Q: What does r2SCAN+U shifted to the HSE06 gap give for NiO6PuSr (C2/c, #15)?
A: The n_∞ is 2.26, the electronic dielectric constant is 5.11, the refractive index at 589 nm is 2.45, the Δn (long-wavelength limit) is 0.299, the birefringence (λ = 589 nm) is 0.383 and the threshold energy for direct absorption of 1 per micrometer is 2.41 eV.

Task: estimate the r2SCAN shifted to the HSE06 gap result for F4MoO2Rb2 (Cmc21, #36).
Answer: n_∞ 1.67, electronic dielectric constant 2.79, refractive index at 589 nm 1.69, Δn (long-wavelength limit) 0.197, birefringence (λ = 589 nm) 0.217 and Abbe number 38

Task: estimate the r2SCAN shifted to the HSE06 gap result for O5PbTlV (C2/c, #15).
Answer: n_∞ 2.22, electronic dielectric constant 4.91, refractive index at 589 nm 2.30, Δn (long-wavelength limit) 0.144, birefringence (λ = 589 nm) 0.180 and Abbe number 18

Task: estimate the r2SCAN+U shifted to the HSE06 gap result for CoF4Zn (P21/c, #14).
Answer: n_∞ 1.54, electronic dielectric constant 2.36, refractive index at 589 nm 1.55, Δn (long-wavelength limit) 0.024, birefringence (λ = 589 nm) 0.024 and Abbe number 68

Q: What does r2SCAN+rVV10 shifted to the HSE06 gap give for C6H10Cl2Cu2N2O2 (C2/c, #15)?
A: The n_∞ is 1.71, the electronic dielectric constant is 2.92, the refractive index at 589 nm is 1.74, the Δn (long-wavelength limit) is 0.152, the birefringence (λ = 589 nm) is 0.172 and the Abbe number is 27.

Task: estimate the r2SCAN+rVV10 shifted to the HSE06 gap result for GdKMgS3 (P21/m, #11).
Answer: n_∞ 2.05, electronic dielectric constant 4.20, refractive index at 589 nm 2.13, Δn (long-wavelength limit) 0.110, birefringence (λ = 589 nm) 0.132 and Abbe number 17

Task: estimate the r2SCAN shifted to the HSE06 gap result for K4Nb2O7 (C2/m).
Answer: n_∞ 1.70, electronic dielectric constant 2.89, refractive index at 589 nm 1.73, Δn (long-wavelength limit) 0.087, birefringence (λ = 589 nm) 0.092 and Abbe number 38

Q: What does r2SCAN+rVV10 shifted to the HSE06 gap give for benzonitrile (C7H5N) (C2/c, #15)?
A: The n_∞ is 1.85, the electronic dielectric constant is 3.42, the refractive index at 589 nm is 1.91, the Δn (long-wavelength limit) is 0.650, the birefringence (λ = 589 nm) is 0.743 and the Abbe number is 17.

Task: estimate the r2SCAN shifted to the HSE06 gap result for Cs2As2OF10 (P21/m).
Answer: n_∞ 1.45, electronic dielectric constant 2.09, refractive index at 589 nm 1.45, Δn (long-wavelength limit) 0.014, birefringence (λ = 589 nm) 0.015 and Abbe number 89

Task: estimate the r2SCAN+rVV10 shifted to the HSE06 gap result for C20H18B2N2O12 (P-1, #2).
Answer: n_∞ 1.75, electronic dielectric constant 3.07, refractive index at 589 nm 1.80, Δn (long-wavelength limit) 0.427, birefringence (λ = 589 nm) 0.474 and Abbe number 23

Task: estimate the r2SCAN shifted to the HSE06 gap result for Cs3F9MgZn2 (P-3m1, #164).
Answer: n_∞ 1.57, electronic dielectric constant 2.46, refractive index at 589 nm 1.58, Δn (long-wavelength limit) 0.000, birefringence (λ = 589 nm) 0.000 and Abbe number 88

Q: What does r2SCAN+rVV10 shifted to the HSE06 gap give for cesium astatide (CsAt) (Pm-3m, #221)?
A: The n_∞ is 1.93, the electronic dielectric constant is 3.72, the refractive index at 589 nm is 2.00, the Abbe number is 20, the threshold energy for direct absorption of 1 per micrometer is 4.01 eV and the theoretical blueshift of the absorption onset from the bandgap is 0.16 eV.

Q: What does r2SCAN shifted to the HSE06 gap give for K2MgSi3O8 (P1)?
A: The n_∞ is 1.53, the electronic dielectric constant is 2.33, the refractive index at 589 nm is 1.54, the Δn (long-wavelength limit) is 0.007, the birefringence (λ = 589 nm) is 0.007 and the Abbe number is 74.
As measured, K2MgSi3O8 (hexagonal) has a refractive index of 1.524 (at 589 nm, along c).

Task: estimate the r2SCAN+rVV10 shifted to the HSE06 gap result for γ-glycine (C2H5O2N).
Answer: n_∞ 1.61, electronic dielectric constant 2.59, refractive index at 589 nm 1.62, Δn (long-wavelength limit) 0.005, birefringence (λ = 589 nm) 0.007 and Abbe number 66

Task: estimate the r2SCAN+rVV10 shifted to the HSE06 gap result for RaPdCl6 (R-3m).
Answer: n_∞ 2.32, electronic dielectric constant 5.36, refractive index at 589 nm 2.76, Δn (long-wavelength limit) 0.157, birefringence (λ = 589 nm) 0.275 and threshold energy for direct absorption of 1 per micrometer 2.25 eV

Task: estimate the r2SCAN+rVV10 shifted to the HSE06 gap result for AuBiNa2 (Cmcm, #63).
Answer: n_∞ 4.32, electronic dielectric constant 18.6, refractive index at 589 nm 3.25, Δn (long-wavelength limit) 2.142, birefringence (λ = 589 nm) 1.137 and threshold energy for direct absorption of 1 per micrometer 0.82 eV

Q: What does r2SCAN shifted to the HSE06 gap with spin–orbit coupling give for XeF3 (P21/c)?
A: The n_∞ is 1.73, the electronic dielectric constant is 3.00, the refractive index at 589 nm is 1.77, the Δn (long-wavelength limit) is 0.157, the birefringence (λ = 589 nm) is 0.168 and the Abbe number is 28.

Q: What does r2SCAN shifted to the HSE06 gap give for Ba3LuO9Ru2 (P63/mmc, #194)?
A: The n_∞ is 2.47, the electronic dielectric constant is 6.12, the refractive index at 589 nm is 2.48, the Δn (long-wavelength limit) is 0.363, the birefringence (λ = 589 nm) is 0.891 and the threshold energy for direct absorption of 1 per micrometer is 1.66 eV.

Task: estimate the r2SCAN shifted to the HSE06 gap with spin–orbit coupling result for Cs3U2O6(PO4) (C2/c).
Answer: n_∞ 1.75, electronic dielectric constant 3.06, refractive index at 589 nm 1.78, Δn (long-wavelength limit) 0.119, birefringence (λ = 589 nm) 0.133 and Abbe number 35

Q: What does r2SCAN+U shifted to the HSE06 gap give for La2U2O7 (Fd-3m)?
A: The n_∞ is 2.21, the electronic dielectric constant is 4.90, the refractive index at 589 nm is 2.00, the threshold energy for direct absorption of 1 per micrometer is 1.04 eV, the theoretical blueshift of the absorption onset from the bandgap is 0.11 eV and the threshold energy for direct absorption of 10 per micrometer is 5.25 eV.

Task: estimate the r2SCAN+rVV10 shifted to the HSE06 gap result for C16H10AgClN4O6 (P-1, #2).
Answer: n_∞ 1.84, electronic dielectric constant 3.39, refractive index at 589 nm 1.92, Δn (long-wavelength limit) 0.584, birefringence (λ = 589 nm) 0.705 and Abbe number 13

Task: estimate the r2SCAN+U shifted to the HSE06 gap result for CaU2O6 (Immm).
Answer: n_∞ 2.24, electronic dielectric constant 5.03, refractive index at 589 nm 2.33, Δn (long-wavelength limit) 0.228, birefringence (λ = 589 nm) 0.245 and threshold energy for direct absorption of 1 per micrometer 2.87 eV

Q: What does r2SCAN shifted to the HSE06 gap give for TaVO5 (Pnma)?
A: The n_∞ is 2.04, the electronic dielectric constant is 4.15, the refractive index at 589 nm is 2.12, the Δn (long-wavelength limit) is 0.019, the birefringence (λ = 589 nm) is 0.018 and the Abbe number is 17.

Task: estimate the r2SCAN+U shifted to the HSE06 gap result for LiMnP3O9 (P212121).
Answer: n_∞ 1.62, electronic dielectric constant 2.63, refractive index at 589 nm 1.63, Δn (long-wavelength limit) 0.004, birefringence (λ = 589 nm) 0.004 and Abbe number 77

Task: estimate the r2SCAN shifted to the HSE06 gap result for BeF4RbTl (P21/m, #11).
Answer: n_∞ 1.56, electronic dielectric constant 2.45, refractive index at 589 nm 1.58, Δn (long-wavelength limit) 0.009, birefringence (λ = 589 nm) 0.011 and Abbe number 41

Q: What does r2SCAN shifted to the HSE06 gap give for CaTa2O(P4O13)(P2O7) (C2/m)?
A: The n_∞ is 1.64, the electronic dielectric constant is 2.68, the refractive index at 589 nm is 1.66, the Δn (long-wavelength limit) is 0.053, the birefringence (λ = 589 nm) is 0.058 and the Abbe number is 43.

Q: What does r2SCAN+rVV10 shifted to the HSE06 gap give for Ac2As6Ba3U (C2/m, #12)?
A: The n_∞ is 3.31, the electronic dielectric constant is 11.0, the refractive index at 589 nm is 3.63, the Δn (long-wavelength limit) is 0.150, the birefringence (λ = 589 nm) is 0.403 and the threshold energy for direct absorption of 1 per micrometer is 1.21 eV.

Q: What does r2SCAN shifted to the HSE06 gap with spin–orbit coupling give for lead tetragermanate (PbGe4O9) (P321, #150)?
A: The n_∞ is 1.89, the electronic dielectric constant is 3.59, the refractive index at 589 nm is 1.93, the Δn (long-wavelength limit) is 0.040, the birefringence (λ = 589 nm) is 0.045 and the Abbe number is 34.
As measured, PbGe4O9 (otjisumeite) has a refractive index of 1.943 (single crystal, at 589 nm, greatest principal value).

Task: estimate the r2SCAN+rVV10 shifted to the HSE06 gap result for C12H11F3N6 (P-1, #2).
Answer: n_∞ 1.66, electronic dielectric constant 2.76, refractive index at 589 nm 1.70, Δn (long-wavelength limit) 0.329, birefringence (λ = 589 nm) 0.361 and Abbe number 26

Q: What does r2SCAN shifted to the HSE06 gap give for O8RbSe2Tb (P-3, #147)?
A: The n_∞ is 1.62, the electronic dielectric constant is 2.62, the refractive index at 589 nm is 1.64, the Δn (long-wavelength limit) is 0.027, the birefringence (λ = 589 nm) is 0.028 and the Abbe number is 55.

Task: estimate the r2SCAN shifted to the HSE06 gap result for BiGa2O8Sb (Cmmm, #65).
Answer: n_∞ 2.13, electronic dielectric constant 4.53, refractive index at 589 nm 2.26, Δn (long-wavelength limit) 0.167, birefringence (λ = 589 nm) 0.170 and threshold energy for direct absorption of 1 per micrometer 2.32 eV

Q: What does r2SCAN shifted to the HSE06 gap give for AlC2LiN4 (Pbcn, #60)?
A: The n_∞ is 1.94, the electronic dielectric constant is 3.75, the refractive index at 589 nm is 1.97, the Δn (long-wavelength limit) is 0.715, the birefringence (λ = 589 nm) is 0.769 and the Abbe number is 36.